At the DFT-PBEsol level, O4 Si1 Sn1 (space group Pmn2₁) shows a volume of 10.0 Å³/atom.